With r2SCAN+rVV10, we obtain for vanadium substituting for molybdenum in Nb₃Mo (Fm-3m, no. 225) (1 out of 8) an energy of substitution of 0.44 eV.

Calculations on a neutral Ir_In center in Ba₃Ir₄In₄ (I-42m, no. 121) (33-atom cell, chemical potentials of the pure elements) with PET-OMAD-S (machine-learned potential) yield an energy of formation of 1.26 eV.

Calculations on a F_O center (next to 2 Al and 1 Ti) in Al₄TiGeO₁₀ (Amm2, no. 38) (1 out of 30) with DFT-PBEsol yield a total magnetization of the cell of 1 μ_B and a maximum site-projected spin moment of 0.461 μ_B.

Calculations on the MoGaO₃(001) surface (C2/c, no. 15) (7.8 Å thick film) with DFT (LDA) (remark: not the ground state) yield a net magnetization of 0.27 μB/atom.

With DFT (r2SCAN), we obtain for the HfWTi₂O₈(100) surface (Cmmm, no. 65) (9.9 Å thick film) (remark: doubtful: the cells may differ in a second way, such as a distortion that only some of them made, so their differences needn't come from the stated change) a work function φ of 4.31 eV.

With rev-vdW-DF2, we obtain for Ga substituting for Ge in Fe3Ge (Fm-3m) (1 in 8) a D(E) averaged from about 0.4 eV below to about 0.4 eV above E_F of 0.951 states/eV per atom, a spin polarisation near the Fermi level of -12.91 %, a total magnetization of the cell of 43.08 μ_B and a maximum site-projected spin moment of 2.533 μ_B.

Calculations on the Ti₄CrGe₃(101) surface (I4/mcm, no. 140) (4.4 Å thick film) with PET-OMat-S (machine-learned potential) yield a surface formation energy of 1.67 J m⁻².

Calculations on Zn2SnAs3 (Cc) with DFT-PBEsol yield a D(E) averaged from about 0.4 eV below to about 0.4 eV above E_F of 0.381 states/eV per atom.

Calculations on a Sc_Hf center (15-fold site) in Hf₅Si₃ (P6₃/mcm, no. 193) (doped with 10% scandium) with r2SCAN-L yield a D(E) averaged from about 0.4 eV below to about 0.4 eV above E_F of 0.486 states/eV per atom.

With GAM, we obtain for a neutral As_P center (site 1 of 2) in Al₃BP₂As₂ (R3m, no. 160) (32 atoms per supercell) a calculated max. energy gap near E_F of 0.736 eV and a calculated gap between the highest occupied and lowest unoccupied levels of 0.736 eV.

Calculations on the SnSSe(110) surface (F-43m, no. 216) (9.4 Å thick film) with WC (remark: doubtful: it includes the strain energy of another functional's geometry) yield a surface formation energy of 0.50 J m⁻².

Calculations on the TaW₂(001) surface (C2/m, no. 12) (6.1 Å thick film) with PET-OMat-S (machine-learned potential) yield a surface formation energy of 3.26 J m⁻².